Task: estimate the r2SCAN result for cesium dihydrogen phosphate [Fdd2, orthorhombic].
Answer: conduction-band effective mass 0.48 m₀

Task: estimate the HSE06 result for Fe₁₆IrAu [C2/m, monoclinic] (remark: doubtful: it includes the strain energy of another functional's geometry).
Answer: E_mix (ref. Fe₈Ir and Fe₈Au, both I4/mmm) 9.845 meV atom⁻¹